DFT results

| Formula | System | Functional | Remark | E_th (thermochemical, 0 K) [eV] |
|---|---|---|---|---|
| the gas-phase dissociative electron attachment e⁻ + PtI4 → PtI3 + I⁻ | - | CCSD(T)//ωB97X-D3(BJ) | not checked against measurements | -1.99 |
| the gas-phase ion-pair formation e⁻ + SeH(SH) → Se(SH)⁺ + H⁻ + e⁻ | - | CCSD(T)//ωB97X-D3(BJ) | not checked against measurements; a ground state's spin is unsure | 11.24 |
| gas-phase electron-impact reaction e + Ti(SiH3)4 → Ti(SiH3)3⁺ + SiH3 + 2e with rearrangement of the cation | - | r²SCAN-D4//ωB97X-D3(BJ) | not checked against measurements | 7.36 |
| dissociative electron attachment to gas-phase SiH2=NH forming SiHNH⁻ + H | parent molecule: silanimine | ωB97M-V//ωB97X-D3(BJ) | not checked against measurements | 1.70 |
| gas-phase dissociative ionization e⁻ + PCl2(NHMe) → PCl(NHMe) + Cl⁺ + 2 e⁻ | - | r²SCAN-D4//ωB97X-D3(BJ) | not checked against measurements | 16.49 |
| dissociative attachment process e + CFClBr → F + CClBr⁻ in the gas phase | - | PBE0-D3(BJ)//ωB97X-D3(BJ) | not checked against measurements | 2.49 |
| the gas-phase dissociative electron attachment e⁻ + Nb(OMe)2 → Nb(OMe) + OCH3⁻ | - | r²SCAN-D4//ωB97X-D3(BJ) | not checked against measurements | 3.56 |
| gas-phase dissociative electron attachment e⁻ + TiCl2(OMe)2 → TiCl(OMe)2 + Cl⁻ | - | r²SCAN-D4//ωB97X-D3(BJ) | not checked against measurements | 0.85 |
| gas-phase ion-pair formation e⁻ + Si(NMe2)(OEt) → Si(NMe2)⁺ + OEt⁻ + e⁻ | - | B2GP-PLYP-D3(BJ)//ωB97X-D3(BJ) | not checked against measurements | 9.30 |
| gas-phase dissociative electron attachment e⁻ + ScCl2(SMe) → ScCl(SMe) + Cl⁻ | - | PBE0-D3(BJ)//ωB97X-D3(BJ) | not checked against measurements | 1.77 |
| gas-phase dissociative electron attachment e⁻ + P(OMe)3 → P(OMe)2 + OCH3⁻ | - | B2GP-PLYP-D3(BJ)//ωB97X-D3(BJ) | not checked against measurements | 2.40 |
| dissociative ionization of gaseous CoCl2(NH3) to CoCl2⁺ + NH3 + 2e⁻ by electron impact | - | CCSD(T)//ωB97X-D3(BJ) | not checked against measurements | 11.75 |
| electron-induced heterolytic dissociation PtCl(CO) → PtCl⁻ + CO⁺ in the gas phase | - | CCSD(T)//ωB97X-D3(BJ) | not checked against measurements | 14.17 |
| the gas-phase ion-pair formation e⁻ + WO2(NMe2) → WO(NMe2)⁺ + O⁻ + e⁻ | - | r²SCAN-D4//ωB97X-D3(BJ) | not checked against measurements; a ground state's spin is unsure | 13.33 |
| the gas-phase dissociative electron attachment e⁻ + TeOF3 → TeF3 + O⁻ | - | r²SCAN-D4//ωB97X-D3(BJ) | not checked against measurements | 1.65 |
| gas-phase dissociative electron attachment e⁻ + Rh(Me-amd) → Rh + Me-amd⁻ | Me-amd: N,N'-dimethylacetamidinato | PBE0-D3(BJ)//ωB97X-D3(BJ) | not checked against measurements; a ground state's spin is unsure; an atom's spin-orbit lowering may be too small | 1.17 |
| gas-phase dissociative electron attachment e⁻ + Zn(iPr) → Zn + iPr⁻ | - | CCSD(T)//ωB97X-D3(BJ) | not checked against measurements | 0.65 |
| the gas-phase ion-pair formation e⁻ + SeO(OH)2 → SeO(OH)⁺ + OH⁻ + e⁻ | - | ωB97M-V//ωB97X-D3(BJ) | not checked against measurements | 10.18 |
| electron ionization of gaseous GaH3(AsH3) with neutral loss of GaH3 to leave AsH3⁺ and 2 free electrons | - | PBE0-D3(BJ)//ωB97X-D3(BJ) | not checked against measurements | 10.13 |
| gas-phase electron–MoF3(NH2) collision process yielding the MoF2(NH2)⁺ fragment ion, a neutral F atom and 2 free electrons | - | CCSD(T)//ωB97X-D3(BJ) | not checked against measurements | 12.93 |
| the gas-phase ion-pair formation e⁻ + WCl3(NH2) → WCl2(NH2)⁺ + Cl⁻ + e⁻ | - | ωB97M-V//ωB97X-D3(BJ) | not checked against measurements; a ground state's spin is unsure | 7.88 |
| gas-phase dissociative electron attachment e⁻ + Rh(NMe2)2 → Rh(NMe2)⁻ + NMe2 | - | PBE0-D3(BJ)//ωB97X-D3(BJ) | not checked against measurements | 1.95 |
| process RuO2Cl2(g) + e⁻ → RuOCl2(g) + O⁺(g) + 2e⁻ | - | ωB97M-V//ωB97X-D3(BJ) | not checked against measurements; a ground state's spin is unsure | 17.17 |
| gas-phase dissociative electron attachment e⁻ + GeMeI3 → GeMeI2 + I⁻ | - | CCSD(T)//ωB97X-D3(BJ) | not checked against measurements | -0.36 |